Calculations on YAuZn3 (P21/m) with r2SCAN yield an occupation n_4d per Y atom of 2.6, a barycentre of the filled part of the Y 4d band referenced to the Fermi energy of -2.65 eV, an occupation n_5d per Au atom of 9.6, a barycentre of the filled part of the Au 5d band referenced to the Fermi energy of -5.26 eV, an occupation n_3d per Zn atom of 10 and a barycentre of the filled part of the Zn 3d band referenced to the Fermi energy of -7.65 eV.
Calculations on Ba3 Nb1 P4 (Pnma) with r²SCAN+rVV10 yield an occupation n_5p per Ba atom of 6.0, a barycentre of the filled part of the Ba 5p band referenced to the Fermi energy of -13.71 eV, an occupation n_4d per Nb atom of 4.3, a barycentre of the filled part of the Nb 4d band referenced to the Fermi energy of -2.88 eV, an occupation n_3p per P atom of 4.2 and a barycentre of the filled part of the P 3p band referenced to the Fermi energy of -2.58 eV.
Calculations on Ag1 Pt1 Zn2 (P4/mmm) with r2SCAN yield an occupation n_5d per Pt atom of 9.3, a barycentre of the filled part of the Pt 5d band referenced to the Fermi energy of -3.79 eV, an occupation n_4d per Ag atom of 9.9, a barycentre of the filled part of the Ag 4d band referenced to the Fermi energy of -5.52 eV, an occupation n_3d per Zn atom of 10 and a barycentre of the filled part of the Zn 3d band referenced to the Fermi energy of -7.82 eV.
With r2SCAN, we obtain for Zn3ScGaO6 (R3m) an occupation n_4p per Ga atom of 0.7, a band center ε_4p − E_VBM of occupied Ga states of -4.64 eV, an occupation n_2p per O atom of 5.2 and a band center ε_2p − E_VBM of occupied O states of -2.87 eV.
With r2SCAN, we obtain for C1 Ir1 Ti3 (Imma) an occupation n_3d per Ti atom of 2.8, a barycentre of the filled part of the Ti 3d band referenced to the Fermi energy of -2.16 eV, an occupation n_5d per Ir atom of 7.9, a barycentre of the filled part of the Ir 5d band referenced to the Fermi energy of -2.87 eV, an occupation n_2p per C atom of 3.5 and a barycentre of the filled part of the C 2p band referenced to the Fermi energy of -3.35 eV.
Calculations on Cr1 Li2 O8 V3 (C2/c) with r²SCAN+U yield an occupation n_3d per Cr atom of 4.1, a band center ε_3d − E_VBM of occupied Cr states of -2.96 eV, an occupation n_3d per V atom of 3.0, a band center ε_3d − E_VBM of occupied V states of -3.56 eV, an occupation n_2p per O atom of 5.0 and a band center ε_2p − E_VBM of occupied O states of -4.35 eV.
Calculations on S1 Sn2 Sr2 Y2 (I4/mmm) with r2SCAN yield an occupation n_4d per Y atom of 2.0, a barycentre of the filled part of the Y 4d band referenced to the Fermi energy of -2.97 eV, an occupation n_5s per Sn atom of 1.6, a barycentre of the filled part of the Sn 5s band referenced to the Fermi energy of -6.93 eV, an occupation n_5p per Sn atom of 3.8 and a barycentre of the filled part of the Sn 5p band referenced to the Fermi energy of -1.47 eV.
With r²SCAN+U, we obtain for KBa2UO5 (Immm) an occupation n_3p per K atom of 6.0, a band center ε_3p − E_VBM of occupied K states of -14.40 eV, an occupation n_5p per Ba atom of 5.9, a band center ε_5p − E_VBM of occupied Ba states of -12.01 eV, an occupation n_6d per U atom of 1.6 and a band center ε_6d − E_VBM of occupied U states of -3.71 eV.
With r2SCAN, we obtain for As1 Ba2 Bi1 Pd6 (R-3m) an occupation n_6p per Bi atom of 3.7, a barycentre of the filled part of the Bi 6p band referenced to the Fermi energy of -3.22 eV, an occupation n_4s per As atom of 1.5, a barycentre of the filled part of the As 4s band referenced to the Fermi energy of -12.25 eV, an occupation n_4p per As atom of 3.7 and a barycentre of the filled part of the As 4p band referenced to the Fermi energy of -4.13 eV.
With r2SCAN, we obtain for Ru1 Sn3 Y1 (I4mm) an occupation n_5p per Sn atom of 2.6 and a barycentre of the filled part of the Sn 5p band referenced to the Fermi energy of -3.21 eV.
Calculations on I6 Pd1 Se2 (P-1) with r²SCAN+rVV10 yield an occupation n_4d per Pd atom of 9.1, a band center ε_4d − E_VBM of occupied Pd states of -2.43 eV, an occupation n_4p per Se atom of 4.0, a band center ε_4p − E_VBM of occupied Se states of -3.75 eV, an occupation n_5p per I atom of 5.1 and a band center ε_5p − E_VBM of occupied I states of -2.10 eV.
With r2SCAN, we obtain for Cd1 Gd4 Ru1 (F-43m) an occupation n_5d per Gd atom of 2.2, a barycentre of the filled part of the Gd 5d band referenced to the Fermi energy of -1.53 eV, an occupation n_4f per Gd atom of 7.0, a barycentre of the filled part of the Gd 4f band referenced to the Fermi energy of -5.35 eV, an occupation n_4d per Ru atom of 7.5 and a barycentre of the filled part of the Ru 4d band referenced to the Fermi energy of -2.07 eV.
With r2SCAN, we obtain for Ni3 Pt4 Zn1 (I4/mmm) an occupation n_3d per Ni atom of 8.7, a barycentre of the filled part of the Ni 3d band referenced to the Fermi energy of -2.00 eV, an occupation n_5d per Pt atom of 9.1, a barycentre of the filled part of the Pt 5d band referenced to the Fermi energy of -3.57 eV, an occupation n_3d per Zn atom of 10 and a barycentre of the filled part of the Zn 3d band referenced to the Fermi energy of -7.25 eV.
With r2SCAN, we obtain for Co2 Mn1 Mo1 (P4/mmm) an occupation n_4d per Mo atom of 5.5, a barycentre of the filled part of the Mo 4d band referenced to the Fermi energy of -2.91 eV, an occupation n_3d per Mn atom of 5.6, a barycentre of the filled part of the Mn 3d band referenced to the Fermi energy of -2.61 eV, an occupation n_3d per Co atom of 7.7 and a barycentre of the filled part of the Co 3d band referenced to the Fermi energy of -2.59 eV.
Calculations on Al3 Au4 Ge1 Sr2 (P-4m2) with r2SCAN yield an occupation n_4p per Ge atom of 3.1 and a barycentre of the filled part of the Ge 4p band referenced to the Fermi energy of -3.33 eV.
With r2SCAN, we obtain for LaSbO4 (P21/c) an occupation n_5p per Sb atom of 1.1, a band center ε_5p − E_VBM of occupied Sb states of -4.28 eV, an occupation n_2p per O atom of 4.9 and a band center ε_2p − E_VBM of occupied O states of -1.80 eV.
Calculations on Ga3 Pd1 Ru2 (Cmmm) with r2SCAN yield an occupation n_4d per Ru atom of 7.5, a barycentre of the filled part of the Ru 4d band referenced to the Fermi energy of -2.25 eV, an occupation n_4d per Pd atom of 9.3, a barycentre of the filled part of the Pd 4d band referenced to the Fermi energy of -3.70 eV, an occupation n_4s per Ga atom of 1.0 and a barycentre of the filled part of the Ga 4s band referenced to the Fermi energy of -7.70 eV.
With r2SCAN, we obtain for Al1 O12 P2 S1 Ta1 (Cc) an occupation n_3p per S atom of 1.2, a band center ε_3p − E_VBM of occupied S states of -7.19 eV, an occupation n_2p per O atom of 5.0 and a band center ε_2p − E_VBM of occupied O states of -3.31 eV.
With r2SCAN, we obtain for Co1 Mn1 P1 (Pnma) an occupation n_3d per Mn atom of 5.7, a barycentre of the filled part of the Mn 3d band referenced to the Fermi energy of -2.80 eV, an occupation n_3d per Co atom of 8.0, a barycentre of the filled part of the Co 3d band referenced to the Fermi energy of -2.34 eV, an occupation n_3p per P atom of 3.8 and a barycentre of the filled part of the P 3p band referenced to the Fermi energy of -5.71 eV.
With r2SCAN, we obtain for At1 Bi2 O4 Y1 (P4/mmm) an occupation n_4d per Y atom of 1.1, a band center ε_4d − E_VBM of occupied Y states of -3.93 eV, an occupation n_6s per Bi atom of 1.7, a band center ε_6s − E_VBM of occupied Bi states of -9.37 eV, an occupation n_6p per Bi atom of 1.5 and a band center ε_6p − E_VBM of occupied Bi states of -4.33 eV.
Calculations on Ga2 La1 Ni4 Sr2 (C2/m) with r2SCAN yield an occupation n_4s per Ga atom of 1.4, a barycentre of the filled part of the Ga 4s band referenced to the Fermi energy of -6.81 eV, an occupation n_4p per Ga atom of 2.7 and a barycentre of the filled part of the Ga 4p band referenced to the Fermi energy of -2.57 eV.
Calculations on Ag3 Br2 F6 Rh1 (C2/m) with r2SCAN yield an occupation n_2p per F atom of 5.6 and a barycentre of the filled part of the F 2p band referenced to the Fermi energy of -4.15 eV.
With r²SCAN+rVV10, we obtain for Cs1 Pu1 Se3 Tl1 (P21/m) an occupation n_5p per Cs atom of 5.9, a band center ε_5p − E_VBM of occupied Cs states of -8.40 eV, an occupation n_6s per Tl atom of 1.8, a band center ε_6s − E_VBM of occupied Tl states of -4.08 eV, an occupation n_6p per Tl atom of 1.1 and an occupation n_6d per Pu atom of 2.3.
Calculations on Ba3 Cu1 O6 Pt1 (C2/c) with r²SCAN+U yield an occupation n_2p per O atom of 5.2 and a band center ε_2p − E_VBM of occupied O states of -2.68 eV.
With r2SCAN, we obtain for SrMo2O4(AsO4)2 (P21/c) an occupation n_2p per O atom of 4.8 and a band center ε_2p − E_VBM of occupied O states of -2.22 eV.
Calculations on As2 Au1 Sc1 (P4/nmm) with r2SCAN yield an occupation n_3d per Sc atom of 1.9, a barycentre of the filled part of the Sc 3d band referenced to the Fermi energy of -2.29 eV, an occupation n_5d per Au atom of 9.7, a barycentre of the filled part of the Au 5d band referenced to the Fermi energy of -4.52 eV, an occupation n_4s per As atom of 1.7 and a barycentre of the filled part of the As 4s band referenced to the Fermi energy of -10.86 eV.
Calculations on LaNi4Pt (Cmmm) with r2SCAN yield an occupation n_5d per La atom of 2.4, a barycentre of the filled part of the La 5d band referenced to the Fermi energy of -3.11 eV, an occupation n_4f per La atom of 0.3, a barycentre of the filled part of the La 4f band referenced to the Fermi energy of -2.02 eV, an occupation n_3d per Ni atom of 8.8 and a barycentre of the filled part of the Ni 3d band referenced to the Fermi energy of -1.86 eV.
With r2SCAN, we obtain for Cu6 Mn1 Pt2 (C2/m) an occupation n_3d per Mn atom of 5.5, a barycentre of the filled part of the Mn 3d band referenced to the Fermi energy of -3.11 eV, an occupation n_5d per Pt atom of 9.2, a barycentre of the filled part of the Pt 5d band referenced to the Fermi energy of -3.49 eV, an occupation n_3d per Cu atom of 9.8 and a barycentre of the filled part of the Cu 3d band referenced to the Fermi energy of -2.85 eV.
Calculations on Al1 La2 Pt4 Zn3 (P-4m2) with r2SCAN yield an occupation n_5d per La atom of 2.2, a barycentre of the filled part of the La 5d band referenced to the Fermi energy of -2.94 eV, an occupation n_4f per La atom of 0.2, a barycentre of the filled part of the La 4f band referenced to the Fermi energy of -2.24 eV, an occupation n_5d per Pt atom of 9.2 and a barycentre of the filled part of the Pt 5d band referenced to the Fermi energy of -3.52 eV.
Calculations on vaterite-type ErBO3 (C2/c) with r2SCAN yield an occupation n_5d per Er atom of 1.1, a band center ε_5d − E_VBM of occupied Er states of -2.73 eV, an occupation n_2p per B atom of 1.0, a band center ε_2p − E_VBM of occupied B states of -5.10 eV, an occupation n_2p per O atom of 4.9 and a band center ε_2p − E_VBM of occupied O states of -2.48 eV.
Calculations on Au1 Te2 Zr6 (P-62m) with r2SCAN yield an occupation n_5p per Te atom of 4.2 and a barycentre of the filled part of the Te 5p band referenced to the Fermi energy of -5.22 eV.
Calculations on Al3 Hf3 Rh2 (P-62m) with r2SCAN yield an occupation n_5d per Hf atom of 3.0, a barycentre of the filled part of the Hf 5d band referenced to the Fermi energy of -2.69 eV, an occupation n_4d per Rh atom of 8.3, a barycentre of the filled part of the Rh 4d band referenced to the Fermi energy of -3.31 eV, an occupation n_3p per Al atom of 2.3 and a barycentre of the filled part of the Al 3p band referenced to the Fermi energy of -2.89 eV.